monoclinic C10H10I4N2Pt (C2/m, monoclinic) / PET-MAD-S 1.6+D3(BJ) (machine-learned potential) / formation energy from the elements -0.16 eV per atom
Ta12IrRh3 (Fm-3) / OFR2 (remark: doubtful: it includes the strain energy of another functional's geometry) / formation energy from the elements -0.37 eV per atom
hexagonal RbKInSb (P-6m2, hexagonal) / revTPSS (remark: doubtful: it includes the strain energy of another functional's geometry) / formation energy from the elements -0.19 eV per atom
SrScS2 (R-3m) / mBEEF / formation energy from the elements -2.10 eV per atom
rhombohedral MgZn3S2Se2 (R3m, rhombohedral) / r2SCAN+rVV10 (remark: doubtful: it includes the strain energy of another functional's geometry) / formation energy from the elements -1.04 eV per atom
monoclinic Sr2CaIrS6 (P2_1/c, monoclinic) / PBEsol / formation energy from the elements -1.29 eV per atom
rhombohedral Tl3SeO3F3 (R3m, rhombohedral) / SevenNet-0 (machine-learned potential) / formation energy from the elements -1.24 eV per atom
hexagonal VSn2 (P6_422, hexagonal) / r2SCAN (remark: doubtful) / formation energy from the elements 0.16 eV per atom
tetragonal ZrSeS (P-4m2, tetragonal) / PBEsol / formation energy from the elements -1.45 eV per atom
In3AlSb4 (Pc) / PET-OMat-S (machine-learned potential) / formation energy from the elements -0.11 eV per atom
Ag2CdSiSTe3 (Cm), Cm order with 50% unlike pairs / PBEsol / formation energy from the elements -0.18 eV per atom
monoclinic ordered TiGe0.4Si0.6 (P2/m, monoclinic) / r2SCAN+rVV10 (remark: doubtful: it includes the strain energy of another functional's geometry) / formation energy from the elements -0.51 eV per atom
tetragonal CaCoNiSi2 (I-4m2, tetragonal) / r2SCAN (remark: doubtful: a missing or small moment may come from starting with too little spin, or none) / formation energy from the elements -0.58 eV per atom
tetragonal K4Sn4As2BiSb (I4mm, tetragonal) / r2SCAN+SOC / formation energy from the elements -0.25 eV per atom
rhombohedral Sb4SSe3Te2 (R3m, rhombohedral) / r2SCAN+D3(BJ) / formation energy from the elements -0.21 eV per atom
cubic MgBe3Po4 (P-43m, cubic) / LAK (remark: doubtful: it includes the strain energy of another functional's geometry) / formation energy from the elements -0.10 eV per atom
cubic CrIr2Ge (Fm-3m, cubic) / PET-OMat-S (machine-learned potential) / formation energy from the elements -0.05 eV per atom
monoclinic Ta3Si4Ge2 (C2, monoclinic) / HSE06 (remark: doubtful: it includes the strain energy of another functional's geometry) / formation energy from the elements -0.43 eV per atom
Zr3Ta5Si8 (Pm) / HSE06 (remark: doubtful: it includes the strain energy of another functional's geometry) / formation energy from the elements -0.67 eV per atom
Ti3SnC (Pm-3m) / SevenNet-l3i5 (machine-learned potential) / formation energy from the elements -0.72 eV per atom
monoclinic PbSO3 (P2_1/m, monoclinic) / TPSS / formation energy from the elements -1.28 eV per atom [experimental value: PbSO3 (phase not stated): formation enthalpy -669.9 kJ/mol (298 K)]
Mn3Sn2Se2 (R-3m) / GAM (remark: doubtful: it includes the strain energy of another functional's geometry) / formation energy from the elements 0.09 eV per atom
tetragonal Ir2Si3 (P-4c2, tetragonal) / r2SCAN / formation energy from the elements -0.36 eV per atom
rhombohedral MoAsF6 (R-3, rhombohedral) / WC (remark: doubtful: it includes the strain energy of another functional's geometry) / formation energy from the elements -2.07 eV per atom